Simulation summary

iodargyrite (silver iodide) by PBEsol, with HSE06's band energies → hole momentum relaxation time 18 fs, μh along c (tetragonal, trigonal or hexagonal) 30 cm²/Vs, μh (best axis, full matrix elements) 41 cm²/Vs, abs(S) at nh = 10¹⁸ cm⁻³ (same model) 500 μV/K, hole density-of-states effective mass (HSE06 bands) 0.83 mₑ, ab-plane electron mobility μe for tetragonal, trigonal or hexagonal symmetry 210 cm²/Vs
tetragonal ZnAl2GeSb4 in I-42m, carriers: both by PBEsol, with HSE06's band energies → hole momentum relaxation time 150 fs, abs(S) at nh = 10¹⁸ cm⁻³ (same model) 370 μV/K, percentage of hole resistivity due to acoustic phonon scattering (rounded to the nearest 5%) 30 %, hole density-of-states effective mass (HSE06 bands) 0.49 mₑ, ambipolar mobility μa 926 cm²/Vs